Calculated properties

The (010) surface of Zr2S3 (C2/m) (21.4 Å film) was studied in PBEsol, where its surface energy per unit area equals 0.77 J/m². A (11-20) slab of ScPt2Zn (P6_3/mmc) (10.6 Å slab) was studied in r²SCAN, where its surface energy per unit area equals 1.53 J/m².